First-principles data

[DFT (PBEsol)] triclinic Mg₃CdHgSeTe₄ (space group P1): hole effective mass (harmonic mean over directions) = 0.309 mₑ, Voigt–Reuss–Hill shear modulus = 13.00 GPa, isotropic Young's modulus in the Voigt–Reuss–Hill (VRH) scheme = 35.21 GPa, highest Γ-point phonon frequency of the simulation cell = 274.9 1/cm, mixing enthalpy with respect to I4̄ Cd₄HgSeTe₄ and I4̄ Mg₄HgSeTe₄ = 1.006 meV/atom, Poisson's ratio (Voigt–Reuss–Hill average) = 0.354